Q: What does revPBE+D3(BJ) give for neutral H in an interstitial position in ordered GaSe0.75S0.25 [P3m1, no. 156] (32-atom cell, μ_i = μ_i(pure element)) (remark: doubtful: it includes the strain energy of another functional's geometry)?
A: The E_f is 1.4 eV.

Task: estimate the MACE-MPA-0 (machine-learned potential) result for neutral B in an interstitial position in Li11Mg [P-6m2, no. 187] (48-atom supercell, Li-rich conditions).
Answer: E_f 1.6 eV